DFT results

When centrosymmetric orthorhombic (Pbcn) HfO₂ with Si dopants on 6.25% and Ti dopants on 6.25% of the metal sites (0 GPa, Hf₂₈Si₂Ti₂O₆₄ quasirandom supercell, single configuration) is calculated with PBEsol (remark: not checked against measurements; the polar phase is strongly distorted), the energy relative to the polar o-phase (Pca2_1) is 15.7 meV per formula unit.
When an In atom (bonded to 6 O; 3.74 Å from the defect) at an O vacancy (charge +2; the missing O was bonded to 2 In and 2 Zn; nearest metals Zn at 2.2 Å, In at 2.5 Å, Zn at 2.6 Å, In at 2.7 Å and Zn at 3.6 Å) in amorphous In-Ga-Zn oxide (In:Ga:Zn = 3:1:1) is calculated with LAK on r2SCAN geometries (remark: such values missed their lab check, which had only other elements; a learned potential made the glass; the sign means little, as η is near 1), the C_Q (e²qQ/h) of ¹¹⁵In is 169 MHz.
We ran r²SCAN on defect complex V_O + 2 F near the heterointerface of a monoclinic HfO₂(001) film on amorphous SiO₂ (depth in a-SiO₂ = 0.6 Å, relative to interface 1) (remark: one site in one model; a metastable level in HSE06; the same calculation in HSE06 missed its lab check) and found that its thermodynamic transition level ε(+1/0) referenced to the valence band maximum of monoclinic HfO₂ is 0.25 eV and its thermodynamic transition level ε(-1/-2) referenced to the valence band maximum of monoclinic HfO₂ is 4.26 eV.
When an N vacancy with added 2 F (charge +1; 0.2 Å into the Si from the interface; nearest its centre are F at 1.2 Å, F at 1.3 Å and Si at 2.3 Å) in a stack of Si3N4 on Si(001) is calculated with PBEsol on HSE06 geometries (remark: atoms' shifts narrowly missed their lab check; one small model of the interface), the defect-induced initial-state Si 2p core-level shift for one atom 3.3 Å from the defect center is 0.60 eV, the defect-induced initial-state Si 2p core-level shift for one atom 3.4 Å from the defect center is 0.35 eV, the defect-induced initial-state Si 2p core-level shift for one atom 3.5 Å from the defect center is 0.32 eV, the defect-induced initial-state Si 2p core-level shift for one atom 3.7 Å from the defect center is 0.49 eV, the defect-induced initial-state N 1s core-level shift for one atom 3.7 Å from the defect center is 0.32 eV and the defect-induced initial-state Si 2p core-level shift for one atom 3.8 Å from the defect center is 0.41 eV.
When an H atom (of a hydroxyl; nearest O at 0.980 and 1.84 Å; its O has Zn at 1.88 Å (which has 4 O), In at 2.11 Å (6 O)) at interstitial H (charge -1; as a hydroxyl; nearest metals Zn at 2.3 Å, Ga at 2.5 Å, In at 2.7 Å, In at 3.0 Å and Ga at 3.1 Å) in a-InGaZnO (In:Ga:Zn = 2:3:1) is calculated with r²SCAN (remark: such values missed their lab check, which had only other elements; a learned potential made the glass; it may ionize in a larger cell; metals trap two of the electrons, and in HSE06 such forms are almost never as stable as charge +1; includes a lasting rearrangement of the glass), the ²H quadrupole coupling constant C_Q is 0.246 MHz and the ηQ is 0.07.
We ran HSE06 on Al on Hf's site next to interstitial Cu in monoclinic HfO2 [P21/c] (in its lowest form at each charge) (remark: the supercell may bias an open shell's anisotropy; not checked against measurements) and found that its strain derivative of the defect formation energy, dE_f/dε, for biaxial tension in the (001) plane, q = +1, EF at the VBM is 77 meV/% and its dE^f/dε under [100] uniaxial tension, charge state +1, EF = EV is 25 meV/%.
When gaseous Fe(CO)3(py) (name: tricarbonyl(pyridine)iron) is calculated with ωB97M-V//ωB97X-D3(BJ) (remark: not checked against measurements; spin-contaminated), the VEA is 0.58 eV, the adiabatic electron affinity (EA_a) is 0.90 eV and the anion VDE is 1.08 eV.
When wurtzite AlN with 33.3% Y on the cation sublattice (film orientation (0001), +2% biaxial strain, single quasi-random Al₃₂Y₁₆N₄₈ supercell, lowest unconstrained path located for switching 48 formula units) is calculated with LDA (remark: not checked against measurements), the polarization reversal barrier is 39.0 meV per formula unit.
We ran LAK on r2SCAN geometries on an In atom (bonded to 6 O at 2.07 to 2.43 Å) in amorphous In-Zn-O with In:Zn = 5:1 (defect-free, melt-quenched sample 4) (remark: such values missed their lab check, which had only other elements; a learned potential made the glass) and found that its C_Q (e²qQ/h) of ¹¹⁵In is 181 MHz.
We ran r²SCAN on the P_N-Beᵢ complex in gallium nitride (GaN) (charge +2, Cs symmetry, local vibrational mode: the 6th highest of 6, in a phonon gap) (remark: its lab check passed, but had no case like this) and found that its harmonic wavenumber shift Δν for ¹⁵N-for-¹⁴N substitution at one nitrogen atom 1.70 Å from the defect's beryllium is -5.5 1/cm.
When N on O's site next to a vacancy of O in MgO [Fm-3m] (charge 0, spin 1/2, about C2v symmetry, nucleus: O with 6 Mg at 2.09 to 2.14 Å, 2.09 Å from the atom with the most spin) is calculated with DD-PBE0 on HSE06 geometries, the ¹⁷O isotropic hyperfine coupling constant is -17.4 MHz, the ¹⁷O dipolar hyperfine coupling T (A∥ = a_iso + 2T) is -3.26 MHz, the ¹⁷O nuclear quadrupole coupling e²Qq/h is -0.50 MHz and the N↑ − N↓ in the atom's Voronoi cell is 0.021 electrons.
When the reaction Ni(tmeda)Cl2* → NiCl2* + tmeda* on Al/Ni-terminated NiAl(110) precovered with 3.0 CH3CH(CH2)CH3 per nm² (1.64 nm² cell, tmeda: tetramethylethylenediamine) is calculated with harmonic transition-state theory on r2SCAN+rVV10//rev-vdW-DF2 (remark: the same calculation in rev-vdW-DF2 missed its lab check on clean surfaces' barriers; the path may rise further; only an estimate, as no saddle converged; may be too fast, as any rise to the separated fragments isn't counted; may be bound too weakly, as this method favours another spin), the log10 k_fwd (s⁻¹) at 200 °C is 8.1, the log10 k_fwd (s⁻¹) at 300 °C is 8.9 and the log10 k_fwd (s⁻¹) at 400 °C is 9.4.